First-principles data

ordered Zn0.25Cd0.75O (space group Pm-3m, #221) / DFT (r2SCAN) / total DOS at the Fermi energy 0.014 states/eV per atom
Si2GeC (space group P63mc), +4.5% biaxial strain in the (0001) plane, other dimensions held / GFN1-xTB (tight binding) / total DOS at the Fermi energy 0.049 states/eV per atom / energy difference ΔE with respect to the unstrained lattice 46.13 meV/atom / average in-plane normal stress (+ tensile, − compressive) 8.585 GPa
nitinol (space group P4/nmm, #129), biaxially strained by +3% in the (001) plane, cell otherwise fixed / DFT (r2SCAN) / total DOS at the Fermi energy 1.445 states/eV per atom / ⟨vF⟩ 1.865 10⁵ m/s
ordered ReSe1.5Te0.5, sheet / DFT-PBEsol / total DOS at the Fermi energy 0.275 states/eV per atom
4H-silver (space group P63/mmc, #194) / DFT-PBE / total DOS at the Fermi energy 0.262 states/eV per atom
Cu3CoNi2P3 (space group Amm2), -1% biaxial strain in the (010) plane / PBE+rVV10L / total DOS at the Fermi energy 0.522 states/eV per atom
Fe5Co3Ni2 (space group Cmmm, #65) / revPBE / total DOS at the Fermi energy 1.052 states/eV per atom / near-EF spin polarization -69.31 % / maximum atom-resolved spin moment 2.814 μ_B
Pb2BiAsO6 (space group P4/mmm, #123) / DFT-PBE / total DOS at the Fermi energy 0.173 states/eV per atom
TiTa (space group Cmmm, #65), biaxially strained by +1% in the (010) plane, cell otherwise fixed / DFT-PBEsol / total DOS at the Fermi energy 1.812 states/eV per atom / ⟨vF⟩ 3.497 10⁵ m/s / energy difference ΔE with respect to the unstrained lattice 3.479 meV/atom / average in-plane normal stress (+ tensile, − compressive) 3.299 GPa
CdCu3O4 (space group Pm, #6) / DFT (r2SCAN) / total DOS at the Fermi energy 0.546 states/eV per atom
IrPd3 (space group P-6m2, #187) / SCAN / total DOS at the Fermi energy 1.677 states/eV per atom
simple cubic antimony, pressurized to 1.5 GPa / r²SCAN+rVV10 / total DOS at the Fermi energy 0.437 states/eV per atom / ⟨vF⟩ 16.85 10⁵ m/s
ordered Sn0.5Ge0.5 (space group C2/m, #12), +2.25% biaxial strain parallel to (001) / optB86b-vdW / total DOS at the Fermi energy 0.544 states/eV per atom / energy difference ΔE with respect to the unstrained lattice 8.002 meV/atom / average in-plane normal stress (+ tensile, − compressive) 2.201 GPa
Sr2TiRuO6 (space group I4/m) / DFT-PBE / total DOS at the Fermi energy 0.228 states/eV per atom / near-EF spin polarization -99.44 % / maximum atom-resolved spin moment 1.372 μ_B
MnTe (space group Fm-3m), +0.5% biaxial strain in the (111) plane / DFT (r2SCAN) (remark: not the ground state) / total DOS at the Fermi energy 0.366 states/eV per atom / ⟨vF⟩ 6.430 10⁵ m/s / near-EF spin polarization 14.86 % / maximum atom-resolved spin moment 4.389 μ_B; vs measured: unstrained MnTe (NiAs type, P63/mmc): ordered moment 5 μB (for Mn)
ordered Hf0.25Zr0.75N (space group P4/mmm, #123) / DFT (LDA) / total DOS at the Fermi energy 0.314 states/eV per atom
NiIrZnSi (space group F-43m, #216), pressurized to 6 GPa / DFT-PBE / total DOS at the Fermi energy 0.503 states/eV per atom / ⟨vF⟩ 6.256 10⁵ m/s
molybdenum (space group Fm-3m, #225) / optB88-vdW / total DOS at the Fermi energy 1.254 states/eV per atom / ⟨vF⟩ 5.437 10⁵ m/s / energy relative to bcc 412.1 meV/atom
AlBSb2 (space group P3m1, #156) / DFT-PBEsol / total DOS at the Fermi energy 0.086 states/eV per atom
Ni2AgSn (space group Fm-3m, #225), +1.6% biaxial strain parallel to (111) / DFT (r2SCAN) / total DOS at the Fermi energy 0.545 states/eV per atom / ⟨vF⟩ 6.487 10⁵ m/s / energy difference ΔE with respect to the unstrained lattice 6.104 meV/atom / average in-plane normal stress (+ tensile, − compressive) 4.139 GPa
C15 HfV2 / DFT-PBE / total DOS at the Fermi energy 2.452 states/eV per atom
NiAs-type PtSn (space group P63/mmc, #194), uniaxially strained by +1% along [11-20] / DFT-PBEsol / total DOS at the Fermi energy 0.366 states/eV per atom / ⟨vF⟩ 9.796 10⁵ m/s / energy difference ΔE with respect to the unstrained lattice 0.404 meV/atom / uniaxial stress (tension positive) 0.511 GPa
ZrWC2 (space group P4/mmm), on the lattice of ZrTaC2 / DFT (r2SCAN) / total DOS at the Fermi energy 0.367 states/eV per atom / ⟨vF⟩ 7.384 10⁵ m/s / Hill-averaged shear modulus GH 178.7 GPa / VRH-averaged elastic modulus E 433.5 GPa / elastic constant C11 473.6 GPa / elastic constant C12 179.1 GPa
TaWCN (space group Cm), +4.5% uniaxial strain along [010], other dimensions held / DFT-PBEsol / total DOS at the Fermi energy 0.103 states/eV per atom / energy difference ΔE with respect to the unstrained lattice 41.21 meV/atom / uniaxial stress (tension positive) 26.54 GPa